the gas-phase dissociative electron attachment e⁻ + Ru(allyl)Cl(CO)3 → RuCl(CO)3⁻ + allyl was studied in r2SCAN-D4//ωB97X-D3(BJ) (remark: not checked against measurements), where its E_th (thermochemical, 0 K) equals -0.52 eV.

Within B2GP-PLYP-D3(BJ)//ωB97X-D3(BJ), the electron-induced heterolytic cleavage ZrCl4(PH3) → ZrCl3(PH3)⁺ + Cl⁻ in the gas phase (remark: not checked against measurements) is found to have an E_th (thermochemical, 0 K) of 7.62 eV.

A surface Ni atom (bonded to 4 Si, and to Cl of the adsorbate; 0.2 Å above the adsorbate-free surface's top heavy atom; one of 2 alike) beside reacted MoOCl4 (split into Cl3MoO (on Ni and Si) and Cl (on Si)) on pristine (010) facet of Pnma NiSi (smallest lattice constant b) (0.89 nm⁻² coverage) was studied in r2SCAN+rVV10 (remark: the thin slab distorts; the surface is metastable, as it has a lower form; other products may be lower), where its distance from Ni to its nearest bonded Si neighbour equals 2.24 angstrom, its length of the longest nickel–silicon bond equals 2.37 angstrom and its Ni–Cl bond length to the adsorbate equals 2.29 angstrom.

cyclo[CCCH2CHCHCCH2CH]* → cyclo[CCCH2CHCHCCHCH]* + H* on Rh(111) was studied in rev-vdW-DF2 (remark: this method missed its lab check), where its barrier height from the adsorbed reactant to the transition state equals 0.53 eV.

Within r2SCAN on HSE06 geometries, Al on Si's site next to interstitial F in alpha-quartz SiO2 (space group P3221) (charge +1, spin 1/2, about C1 symmetry, nucleus: O with 2 Si at 1.59 to 1.63 Å, 2.62 Å from the atom with the most spin) (remark: a lower, rearranged state exists; HSE06, which gave the structure, may spread the hole too far; in a test radical the isotropic part was over 25% off the all-electron value) is found to have a ¹⁷O A_iso of -1.84 MHz and a ¹⁷O anisotropic hfi parameter (A∥ − a)/2 of -4.66 MHz.

the gas-phase ion-pair formation e⁻ + BCl3(thf) → BCl2(thf)⁺ + Cl⁻ + e⁻ (thf: tetrahydrofuran) was studied in r2SCAN-D4//ωB97X-D3(BJ) (remark: not checked against measurements), where its E_th (thermochemical, 0 K) equals 6.23 eV.

the loss of one ligand from Ni(acac)2* to give Ni(acac)* + acac* on Ni(111) (acac: acetylacetonate) was studied in rev-vdW-DF2 (remark: this method missed its lab check; close to its periodic image, so may depend on the cell's size; no saddle, and the path may rise further), where its ΔE_max of the proposed path vs. adsorbed reactant equals 0.60 eV and its energy of the highest point on the proposed path relative to the gas-phase reactant equals -1.57 eV.

Within r2SCAN+rVV10//rev-vdW-DF2, Al/Sc-terminated Al3Sc(111) with adsorbed AlCl3I (remark: the same calculation in rev-vdW-DF2 missed its lab check) is found to have a ΔE_form (ref. Al(s), HCl(g), HI(g), H2(g)) of -6.28 eV.

Within r2SCAN ΔSCF, a Ga atom (neighbours O at 1.86, 1.88 and 1.90 Å; H at 1.58 Å; nearest metal Zn at 3.08 Å; 1.58 Å from the defect) at interstitial H (charge -1; as H on metal; nearest metals Ga at 1.6 Å, In at 2.5 Å, Zn at 3.3 Å, Zn at 3.3 Å and In at 3.3 Å) in amorphous In-Ga-Zn-O (In:Ga:Zn = 2:2:1) (remark: not checked against measurements; a learned potential made the glass; usually not the lowest form at this charge; without the cell's charged background, about 0.2 eV higher per unit of positive charge) is found to have a ΔBE(Ga 2p) relative to the Ga mean in the defect-free film of -0.37 eV.

A vacancy on As's site in zinc-blende InAs (space group F-43m) (charge +3, no free-carrier scattering, 1e20 defects/cm³) was studied in r2SCAN + T-matrix and Boltzmann transport (remark: this method missed its lab check on dopants that give free carriers; the defect's scattering is probably a little low; the host's gap nearly or wholly closes in this functional; a lower structure may have been missed; this charge state may not be the stable one), where its average inverse relaxation time for phonon-defect scattering at 0.5 THz equals 1.0 ns⁻¹, its average inverse relaxation time for phonon-defect scattering at 1 THz equals 37 ns⁻¹, its average inverse relaxation time for phonon-defect scattering at 1.5 THz equals 110 ns⁻¹ and its average inverse relaxation time for phonon-defect scattering at 2 THz equals 94 ns⁻¹.

Within ωB97X-D3(BJ), the gas-phase oxidative-addition pathway from RhCl(PF3) + CH4 to RhH(CH3)Cl(PF3) is found to have an entropy of activation at 298 K and 1 bar relative to the separated reactants on the triplet path of -115.3 J/(mol K) and a ZPE(TS) − ZPE(separated reactants) for the triplet channel of -8.3 kJ/mol.

Within optB88-vdW//r2SCAN+rVV10, the reaction aniline → NHPh* + H* (by N-H scission) on Cu2O(100) with 5.6 bridging OH/nm² (model of native copper oxide) (1.43 nm² supercell) (remark: r2SCAN+rVV10 missed its lab check on barriers) is found to have an E_a from the adsorbed state of 0.73 eV and a transition-state energy relative to the separated reactants of -0.17 eV.